crystal & space group & functional & electrons per atom (filled shells, Ba 5p) & band centre from the Fermi level (filled shells, Ba 5p) [eV] & electrons per atom (filled shells, Tl 6s) & band centre from the Fermi level (filled shells, Tl 6s) [eV] & electrons per atom (filled shells, Tl 6p) & band centre from the Fermi level (filled shells, Tl 6p) [eV] \\
\hline
LiBaTl4 & Cmcm & r²SCAN & 5.9 & -14.07 & 1.5 & -6.09 & 2.0 & -2.11 \\